Calculated properties

hybrid DFT (HSE06) run on a Ge dangling bond (backed by two Ge and one O) with added Br near the interface of GeO2 on Ge(001), 0.8 Å into the Ge from interface 1 (remark: one site in one model; the site was built around H, so may be tight; a lower structure may be missing; not checked against measurements) finished: binding energy (positive if bound) relative to a free Br atom (charge 0 before and after) = 1.84 eV, binding energy (positive if bound) relative to a free Br atom (Fermi level at the VBM of Ge) = 1.84 eV, binding energy (positive if bound) relative to a free Br atom (Fermi level at mid-gap of Ge) = 1.76 eV, binding energy (positive if bound) relative to a free Br atom (Fermi level at the CBM of Ge) = 1.43 eV